Simulation summary

Crystal  Space group  System  Theory  Remark  Result
Li₂HgP₄O₁₂  P2₁/c  -  r2SCAN  -  Vzz(Hg) -35.3 ×10²¹ V/m²; asymmetry parameter η of the Hg EFG tensor 0.64; abs(CQ) for Hg 330 MHz; highest-frequency Hg NQR line 176 MHz
YCu₅(0001) [P6/mmm] on top of GeSb₂Te₄(0001) [R-3m]  -  -  r2SCAN+rVV10 with HSE06 band edges  this method failed a lab check: a barrier's change between two metals on one substrate  Schottky barrier Φn -0.07 eV; Schottky barrier Φp 0.19 eV
amorphous arsenic-antimony-tellurium (20 at.% As, 11 at.% Sb and 69 at.% Te)  -  -  r2SCAN with HSE06's shift  a learned potential made the glass; this method failed a lab check: Tauc gap, between like materials  computed Tauc bandgap Eg 0.674 eV
Ge₃AsP₂  C2/m  mobile electrons  HSE06 + spin-orbit coupling  -  (S²σ/τ)_max at T = 300 K subject to abs(S) ≥ 100 μV/K 31 ×10¹⁰ W/(m K² s)
Ca₂FeIr₃Ge₄  P-4m2  -  r2SCAN  -  asymmetry parameter η of the Fe EFG tensor 0.53
Si/amorphous Ti₀.₈Ca₀.₂O₁.₈ interface  -  -  r2SCAN with hybrid band edges  a learned potential made the glass; this method failed its lab check  conduction band offset Ec(insulator) − Ec(semiconductor) 0.286 eV
Pt₃AuB  R-3m  gold-197 Mössbauer spectra  r2SCAN  -  nuclear quadrupole splitting of Au 1.49 mm/s; Vzz(Au) 14.1 ×10²¹ V/m²; asymmetry parameter η of the Au EFG tensor 0.00
Al2TeO6  P42/mnm  holes  HSE06 + spin-orbit coupling  -  thermoelectric power (TEP) at 300 K with doping of 1e+21 per cubic centimetre 44 uV/K